Compound & Space group & Case & Theory & Result \\
\hline
3R-zirconium dichloride & R3m & - & HSE06 & calculated band gap 1.42 eV \\
In$_3$O$_4$ & P2$_1$/c & - & r2SCAN & density 6.67 g/cm³; energy above competing phases 50 meV/atom; cohesive energy 4.37 eV/atom \\
As$_4$Te$_4$ & P2$_1$/c & (120) surface plane & r2SCAN+rVV10 & ionization potential 4.82 eV \\
Mn2AlSn3Si3 & Cmmm & - & PBEsol+DMFT at 600 K with a fixed double counting & magnetic ions' share of the states at the poorer edge of the gap by DMFT, taken as 0 if there is no gap or a wide band sets it 0.00 % \\